First-principles data

According to r2SCAN, BaCaZr2O6 (space group Imm2) has a band gap pressure coefficient of 18.3 meV/GPa, a calculated change in band gap per unit volumetric strain of -2.91 eV, a calculated a<sub>V</sub> (lowest direct gap) of -1.90 eV and a bulk modulus of 159 GPa.